Crystal  Space group  Case  Method  Remark  Result  lab value
Mn2CoNi  #225  -  r2SCAN meta-GGA  -  average volume per atom 12.0 A^3/atom  -
InGa7As8  #216  -  r²SCAN+rVV10  -  formation energy from the elements -0.42 eV per atom  -
GaNb2O5  #2  -  r2SCAN meta-GGA  the magnetic order is undecided  maximum local magnetic moment 0.28 Bohr magnetons; magnetisation μ0M 0.09 T; unsigned degree of spin polarisation at EF 61 %; FM stabilisation energy against the most favourable competing order 1.7 meV per magnetic atom  -
CuSc2Ti5O14  P-1  -  r²SCAN+U  -  average volume per atom 11.8 A^3/atom  -
MgSb2  #71  -  r²SCAN+rVV10  -  formation energy from the elements -0.13 eV per atom  -
Ta13S2  #139  -  r2SCAN meta-GGA  -  formation energy from the elements -0.28 eV per atom  -
Ba4Zr3TiO12  #107  -  HSE06 hybrid DFT  -  formation energy from the elements -3.36 eV per atom  -
CsSc4Se6  #10  -  r2SCAN meta-GGA  -  formation energy from the elements -1.92 eV per atom  -
ZnGaO(BO3)  #62  -  r2SCAN meta-GGA  -  compression modulus 174 GPa  -
Nd2Se3 (neodymium(III) selenide)  #62  -  r2SCAN meta-GGA  -  formation energy from the elements -2.21 eV per atom  Nd2Se3 (I-43d): formation enthalpy -941.4 kJ/mol
Y2Ge3O9  #176  carriers: electrons  HSE06 hybrid DFT  -  me* (HSE06, lightest direction) 0.42 m_e; HSE06 electron effective mass along the heaviest direction 0.48 m_e; assured HSE06 electron DOS effective mass 0.45 m_e; HSE06 Fermi surface complexity factor for electrons 1; assured Nv*K* for electrons (HSE06) 1; minimum same-k energy spacing from the lowest conduction band to the next near the conduction band minimum in HSE06 1.25 eV  -
Ca15Sn16RuO48  #146  -  B3LYP  -  maximum local magnetic moment 2.70 Bohr magnetons; magnetisation μ0M 0.04 T  -